Computed values

lithium niobate-type magnesium titanate / r2SCAN / theoretical largest eigenvalue gap in the neighborhood of the Fermi level 3.894 eV / theoretical energy gap between occupied and unoccupied states 3.894 eV [measured: MgTiO3 (geikielite, R-3): band gap = 3.7 eV]
monoclinic PtPd3Te8 (space group C2/m, no. 12) / r2SCAN-L / density of states within about 0.4 eV of the Fermi energy 0.457 states/eV per atom
monoclinic ScInCrF6(100) slab (space group C2, no. 5), 8.7-Å-thick slab / r2SCAN+rVV10 / largest atomic spin magnetic moment 3.190 Bohr magnetons
monoclinic At2Br (space group C2, no. 5), nanosheet, number of layers: 4 / TASK / ionization energy 6.2 eV
Sc4SbTe3 (space group Cmmm) / LDA / density of states within about 0.4 eV of the Fermi energy 0.695 states/eV per atom
monoclinic Pt2SnSb3 (space group Pm, no. 6), lead substituting for antimony (site 3 of 3), with 8.33% lead / PBEsol / density of states within about 0.4 eV of the Fermi energy 0.294 states/eV per atom
cubic BaFeO3 (space group Pm-3m, no. 221), yttrium substituting for barium, 1 out of 7 / r2SCAN (remark: doubtful: it includes the strain energy of another functional's geometry) / ΔE_sub -2.6 eV
Si11C (space group P3m1), B substituting for C, 1 in 4 / r2SCAN / density of states within about 0.4 eV of the Fermi energy 0.077 states/eV per atom
hexagonal Mg3RhCu2In3(10-10) slab (space group P-62m, no. 189), 19.7-Å-thick slab / BLYP / density of states within about 0.2 eV of the Fermi energy 0.369 states/eV per atom
triclinic CdHgSeTe (space group P1, no. 1), bismuth substituting for tellurium (site 2 of 3), 1 out of 9 / r2SCAN+D3(BJ)-ATM / theoretical energy gap between occupied and unoccupied states 0.000 eV
monoclinic Mg2VI6 (space group C2/m, no. 12), nanosheet, layer number N = 1 / LDA / CBM depth below vacuum 3.6 eV
rhombohedral MoAgCl6 (space group R-3, no. 148), tantalum substituting for molybdenum, 1 out of 4 / PBEsol+DMFT / maximum dynamically screened moment of a d shell in the paramagnetic state 0.970 Bohr magnetons / maximum short-time (τ = 0) d-shell moment 1.881 Bohr magnetons